DFT results

crystal  symmetry  method  result
trigonal Bi2Ge2Se5  P-3m1  HSE06+SOC  S (undoped, 300 K) 13 μV K⁻¹; S (undoped, 900 K) 80 μV K⁻¹
I-42d SiO2(100) on R-3m KTbS2(10-14)  -  r2SCAN+rVV10  work per unit area to separate the interface into two free surfaces 0.55 J/m²; dipole potential step across the interface 2.00 eV